{"formula": "InP", "sg": "F-43m", "case": "under a constant hydrostatic tension of 2 GPa, in tension along [100], other stresses relaxed, stress and strain counted from the hydrostatic state", "xc": "RPBE", "remark": "not checked against measurements", "ideal tensile strength (ITS, first local maximum in true stress) [GPa]": 13.9, "ε_eng at peak tensile stress [%]": 35}
{"formula": "tungsten disilicide", "sg": "I4/mmm, no. 139", "case": "C11b phase, tensile loading in the [001] direction at a fixed hydrostatic pressure of −2 GPa, remaining stresses relaxed, stress and strain measured from the hydrostatically loaded crystal", "xc": "RPBE", "remark": "not checked against measurements; in r2SCAN an instability sets in before the peak", "ideal tensile strength (ITS, first local maximum in true stress) [GPa]": 32.3, "ε_eng at peak tensile stress [%]": 17.5}